| Crystal | Symmetry | Method | Result |
|---|---|---|---|
| Nb3Mo7 | C2/m | r2SCAN | elastic stiffness C46 21.1 GPa |
| Ra2YAg5S6 | No. 12 | r2SCAN | main component Vzz of the EFG tensor at Ra -6.04 ×10²¹ V/m²; ηQ(Ra) 0.68; main component Vzz of the EFG tensor at Y 2.96 ×10²¹ V/m²; ηQ(Y) 0.45 |
| Nb2ZnIn | I4/mmm | r2SCAN | Nb 4d PDOS at EF (states/eV/Nb atom) 0.59; Zn 3d PDOS at EF (states/eV/Zn atom) 0.012; In 5s PDOS at EF (states/eV/In atom) 0.022; In 5p PDOS at EF (states/eV/In atom) 0.091 |
| Cu3Cr8SnS16 | No. 160 | r2SCAN | atomic volume 18 A^3/atom |